Within GGA-PBEsol, Hf6CuZn5 (C2/m) is found to have a DOS within ~0.4 eV of EF of 0.709 states/eV per atom.